According to GFN1-xTB (tight binding), Ti3HfS8 (space group P-4m2, no. 115) has a lowest zone-center optical phonon frequency (negative if imaginary) of 41.57 cm-1.

At the DFT (r2SCAN) level, Sc5InN6 (space group P2/m) (+1% uniaxial strain along [010]) shows a lowest zone-center optical phonon frequency (negative if imaginary) of 125.4 cm-1.